When the band of the O-H stretch of OH bonded to Si (one mode per cell) at the reacting site after the step O-H* + MoCl5 → O-MoCl4* + HCl on alpha-cristobalite SiO2 (101) surface carrying 4.9 × 10¹⁴ single silanols/cm² (A_cell = 1.6 nm²) is calculated with rev-vdW-DF2 (remark: such values missed their lab check in r2SCAN+rVV10; the product may have lower forms), the harmonic vibrational frequency is 3685 cm⁻¹.